Computed values

a-SiO2 with an OH site density of 4.1 sites/nm², reaction O-H* + Ru(dmbd)(CO)3 → O-Ru(CO)3(dmbd·H)* (Ru(dmbd)(CO)3 = tricarbonyl(2,3-dimethylbutadiene)ruthenium) at a full inhibitor layer of butylphosphonic acid (bound by BuPO3H2 + OH* → PC4H10O3* + H2O; 3.4 per nm²), less one molecule per cell,, 10 Pa gas pressure, 1.45 nm² cell by transition-state theory on rev-vdW-DF2//r²SCAN+rVV10 (remark: not checked against measurements; an unconfirmed saddle; one patch of a glass that a learned potential made; the slab has a lower form; with estimated vibrations) -> log10 of the first-order rate constant for reaction of the adsorbed species, in s⁻¹, at 250 °C -4.9
a-Si3N4 with 4.3 NH2/nm² and 4.3 NH/nm², reaction [C5HF6O2]* + HfCl4 → Cl* + [C5HF6O2]HfCl3 at a full inhibitor layer of hexafluoroacetylacetone (enol) (bound by Hhfac + NH2* → C5HO2F6* + NH3; 1.7 per nm²), 10 Pa gas pressure, 1.16 nm² cell by transition-state theory on HSE06-D3(BJ)//r²SCAN+rVV10 (remark: not checked against measurements; its edge-sharing tetrahedra may be unusually reactive; one patch of a glass that a learned potential made; the slab has a lower form; with estimated vibrations) -> log10 of the first-order rate constant for reaction of the adsorbed species, in s⁻¹, at 250 °C -5.1
a-Al2O3 with an OH site density of 7.2 sites/nm², reaction O-H* + Hf(NMe2)4 → O-Hf(NMe2)3* + HNMe2 (Hf(NMe2)4 = tetrakis(dimethylamido)hafnium) at a full inhibitor layer of butylphosphonic acid (bound by BuPO3H2 + OH* → PC4H10O3* + H2O; 5.4 per nm²), 10 Pa gas pressure, 1.11 nm² cell by transition-state theory on HSE06-D3(BJ)//r²SCAN+rVV10 (remark: not checked against measurements; from a constrained structure, not a true saddle; one patch of a glass that a learned potential made; the reference layer relaxed to a lower form; the slab has a lower form; with estimated vibrations) -> log10 of the first-order rate constant for reaction of the adsorbed species, in s⁻¹, at 250 °C -129.8